Calculated properties

[r²SCAN] B-phase VO2: μ0M = 0.34 T, absolute spin polarisation at the Fermi level = 100 %
[r²SCAN] TlFe(CO3)2 (space group R-3c, #167): V/N = 12.9 Å³/atom
[r2SCAN+rVV10] Cs3BaMg2Bi3 intermetallic (space group Pmmn, #59): shear modulus G = 7 GPa, Young's modulus of elasticity = 20 GPa
[r²SCAN] Rb2UF6 (space group Cmcm): heat of formation = -3.65 eV/atom